First-principles data

When SrBi2O4 (100) [C2/m] on top of ZrO2 (001) [P42/nmc] is calculated with r2SCAN+rVV10 with HSE06 band edges, the ΔE_v (film relative to the substrate) is 1.37 eV and the ΔE_c (film relative to the substrate) is -0.788 eV. When SrF2 (110) [Fm-3m] on top of NaYS2 (10-14) [R-3m], fit 2 is calculated with r2SCAN+rVV10 with HSE06 band edges, the ΔE_v (film relative to the substrate) is -4.95 eV and the ΔE_c (film relative to the substrate) is 0.943 eV.